Calculated properties

formula  system  functional  remark  initial-state Zn 1s binding-energy shift (relative to its element's mean in the defect-free film) [eV]  initial-state Zn 1s binding-energy shift (relative to the same atom without the defect) [eV]
a-InGaZnO4 cooled at a rate of 270 × 10¹² K/s  Zn atom (bonded to 3 O; 2.67 Å from the defect) at interstitial H (charge -1; as a hydroxyl; nearest metals Ga at 2.6 Å, Zn at 2.6 Å, Ga at 2.7 Å, Zn at 2.7 Å and In at 3.0 Å)  DFT (r2SCAN)  not checked against measurements; a learned potential made the glass; it may ionize in a larger cell; metals trap two of the electrons, and in HSE06 such forms are almost never as stable as charge +1; includes a lasting rearrangement of the glass; without the cell's charged background, about 0.2 eV higher per unit of positive charge; with the core hole its sign may differ  0.47  0.27